DFT results

ordered Hf0.5Zr0.5Ni4As2 in Cmmm, orthorhombic
functional: MACE-MPA-0 (machine-learned potential)
K0: 165 GPa

Ti2Fe2Rh2SiAl in P-4m2, tetragonal
functional: PET-OMat-S (machine-learned potential)
K0: 208 GPa